Computed values

Crystal	Symmetry	Method	Elastic modulus c11 [GPa]	Elastic modulus c12 [GPa]	Elastic modulus c13 [GPa]	Elastic modulus c33 [GPa]	Elastic modulus c44 [GPa]	Elastic modulus c14 [GPa]
rhombohedral Sr₆ScGa(BO₃)₆	R3̄, No. 148	r²SCAN	153	53.8	62.9	227	51.8	-0.2